DFT results

## MnU2O6 (Immm)
r²SCAN+U results
cell volume per atom: 12.4 Å^3/atom